First-principles data

Crystal, Symmetry, Method, Theoretical band gap [eV]
InGa2N2As, P3m1, HSE06, 0.00